r2SCAN with hybrid band edges run on amorphous Si0.8Al0.2O1.9 on monolayer WSe2 (remark: a learned potential made the glass; this method failed its lab check) finished: conduction band offset (CBO, Si0.8Al0.2O1.9 minus WSe2) = 1.92 eV, valence band offset (VBO, barrier for holes from WSe2 into Si0.8Al0.2O1.9) = 5.294 eV